Computed values

DD-PBE0 on HSE06 geometries gives a defect pair of substitutional Sb and a lattice vacancy in germanium-I (at the measured lattice, charge 0, spin 1/2, about Cs symmetry, nucleus: Ge with 4 Ge at 2.45 to 2.47 Å, 2.47 Å from the atom with the most spin) (remark: the isotropic part lacks core polarization) an isotropic component of the germanium-73 hyperfine tensor of -6.03 MHz and a uniaxial part (A∥ − A_iso)/2 of the Ge-73 hyperfine tensor of -1.58 MHz.
r2SCAN on HSE06 geometries gives a Tc dopant on a Ge site in rutile germania (charge 0, spin 3/2, about D2h symmetry, nucleus: Ge with 6 O at 1.88 to 1.90 Å, 3.45 Å from the atom with the most spin, mean of 4 alike) (remark: the isotropic part lacks core polarization) an isotropic component of the germanium-73 hyperfine tensor of -2.45 MHz and a uniaxial part (A∥ − A_iso)/2 of the Ge-73 hyperfine tensor of -0.13 MHz.